First-principles data

Crystal & Case & Theory & Remark & C_Q(¹⁷O) [MHz] \\
\hline
a-InGaZnO₄ model prepared by cooling at 270 K/ps & O atom (bonded to 1 In, 1 Ga and 2 Zn; 3.17 Å from the defect) at an O vacancy holding one H (charge +1; as H on metal; the missing O was bonded to 1 In, 1 Ga and 2 Zn; nearest metals Ga at 1.9 Å, Zn at 2.0 Å, In at 2.1 Å, Zn at 2.6 Å and Ga at 3.5 Å) & HSE06 on r²SCAN geometries & such values missed their lab check; a learned potential made the glass & 2.82 \\